SiC (silicon carbide) in P63mc, substitutional Cr on the Si site at the C core of the basal 30° Shockley partial dislocation, 4H polytype, Burgers vector 1/3⟨1-100⟩, line along ⟨11-20⟩, glide plane (0001), core structure: glide set, with its core atoms paired along the line, one defect per 12.3 Å of line / DFT-r2SCAN (remark: not checked against measurements) / transition level above the bulk valence band (0/-1, at the core) 1.39 eV / transition level above the bulk valence band (0/-1, in the bulk) 2.19 eV
Si in Fd-3m, Au on Si's site at the perfect 60° dislocation, Burgers vector 1/2⟨110⟩, line along ⟨110⟩, glide plane (111), core structure: glide set, with a 5/7 ring and its core atoms paired along the line, one defect per 15.4 Å of line / DFT-r2SCAN (remark: not checked against measurements) / transition level above the bulk valence band (+1/0, in the bulk) 0.14 eV / transition level above the bulk valence band (0/-1, in the bulk) 0.50 eV
GaAs in F-43m, Ga vacancy at the Ga core of the Frank partial of vacancy type, Burgers vector 1/3⟨111⟩, line along ⟨110⟩, fault plane (111), lowest core structure found, one defect per 16.0 Å of line / DFT-r2SCAN (remark: not checked against measurements; includes the potential of a charged line, which depends on the cell) / transition level above the bulk valence band (+1/-1, at the core) 0.18 eV
InP in F-43m, P vacancy at the In core of the perfect 60° dislocation, Burgers vector 1/2⟨110⟩, line along ⟨110⟩, glide plane (111), core structure: glide set, with a 5/7 ring and a single period, one defect per 16.7 Å of line / DFT-r2SCAN (remark: not checked against measurements) / transition level above the bulk valence band (+1/-1, in the bulk) 0.76 eV